Simulation summary

clean Cu(111), reaction [C2H3O2]* + Ru(chd)(CO)3 → [C2H3O2]Ru(chd)(CO)2* + CO (Ru(chd)(CO)3 = tricarbonyl(1,3-cyclohexadiene)ruthenium) at a full inhibitor layer of acetic acid (bound by AcOH → C2H3O2* + ½ H2; 6.7 per nm²), in-plane cell area 1.48 nm², pressure of the gas 10 Pa
functional: transition-state theory on r²SCAN+rVV10
remark: not checked against measurements; an unconfirmed saddle; with estimated vibrations
log10 of the net turnover frequency in s⁻¹ at 150 °C, neglecting competing reactions: -21.7
log10 of the net turnover frequency in s⁻¹ at 250 °C, neglecting competing reactions: -17.6
log10 of the net turnover frequency in s⁻¹ at 350 °C, neglecting competing reactions: -14.8

amorphous SiO2 surface with an OH density of 4.1 nm⁻², reaction O-H* + MoO2Cl2 → O-MoO2Cl* + HCl at a full inhibitor layer of octylphosphonic acid (bound by OctPO3H2 + OH* → PC8H18O3* + H2O; 4.1 per nm²), less one molecule per cell,, 1.45 nm² supercell
functional: optB88-vdW//r²SCAN+rVV10
remark: not checked against measurements; one patch of a glass that a learned potential made; the reference layer relaxed to a lower form; the slab has a lower form
adsorbed-product state energy with respect to the isolated reactants: -0.43 eV

amorphous HfO2 surface with an OH density of 6.7 nm⁻², reaction O-H* + Hf(MeCp)2Me(OMe) → O-Hf(MeCp)2Me* + MeOH (Hf(MeCp)2Me(OMe) = methoxo(methyl)bis(methylcyclopentadienyl)hafnium) at a full inhibitor layer of ethanol (bound by EtOH + OH* → C2H5O* + H2O; 5.9 per nm²), 1.19 nm² supercell
functional: HSE06-D3(BJ)//r²SCAN+rVV10
remark: not checked against measurements; a surface atom is drawn up, over an unknown barrier; one patch of a glass that a learned potential made
adsorbed-product state energy with respect to the isolated reactants: 1.34 eV

disordered RuO2 layer on Ru(0001), with 3.8 OH per nm² (a model of ruthenium's native oxide), carrying the product of O-H* + MoF6 → O-MoF5* + HF, reaction MoF5* + H2 → MoHF4* + HF, 1.57 nm² cell
functional: optB88-vdW//r²SCAN+rVV10
remark: not checked against measurements; its electronic state is in doubt; one patch of a glass that a learned potential made; the precursor's own reaction is doubtful
ΔE‡ (from the adsorbed state): 1.33 eV
ΔE_TS (vs. separated reactants): 1.18 eV

pristine (100) surface of TiN, Mo(CO)6 adsorbed on a full inhibitor layer of octylphosphonic acid (bound by OctPO3H2 → PC8H18O3* + ½ H2; 5.0 per nm²), 1.78 nm² supercell
functional: transition-state theory on optB88-vdW//r²SCAN+rVV10
remark: not checked against measurements; with estimated vibrations
k_B T² d ln k_des/dT for molecular desorption at 250 °C: 0.46 eV
base-10 logarithm of the rate constant for desorption of the intact molecule in s⁻¹ at 150 °C: 10.9
base-10 logarithm of the rate constant for desorption of the intact molecule in s⁻¹ at 250 °C: 12.0
base-10 logarithm of the rate constant for desorption of the intact molecule in s⁻¹ at 350 °C: 12.7

clean Ru(0001), reaction Ir(acac)3 → C15H20IrO6* + H* (by C-H scission; Ir(acac)3 = tris(acetylacetonato)iridium), in-plane cell area 1.57 nm², pressure of the gas 10 Pa
functional: transition-state theory on r²SCAN+rVV10
remark: this method missed its lab check on sticking probabilities; assumes that the H is carried off; crowded by its periodic images; the adsorbed molecule has a nearly broken bond
log10 of the net turnover frequency in s⁻¹ at 150 °C, neglecting competing reactions: -0.9
log10 of the net turnover frequency in s⁻¹ at 250 °C, neglecting competing reactions: 1.8
log10 of the net turnover frequency in s⁻¹ at 350 °C, neglecting competing reactions: 3.5
log10 of the net turnover frequency in s⁻¹ at 450 °C, neglecting competing reactions: 3.9

bare W(110), reaction [C5H4N]* + Mo(cht)(CO)3 → [C5H4N]Mo(cht)(CO)2* + CO (Mo(cht)(CO)3 = tricarbonyl(cycloheptatriene)molybdenum) at a full inhibitor layer of pyridine (bound by pyridine → C5H4N* + ½ H2; 4.7 per nm²), 1.48 nm² cell
functional: rev-vdW-DF2//r²SCAN+rVV10
remark: not checked against measurements; a higher saddle may lie on the way; a spectator ligand has slipped on or left its metal; an unconfirmed saddle
ΔE_TS (vs. separated reactants): 2.40 eV
ΔE‡ (from the adsorbed state): 2.94 eV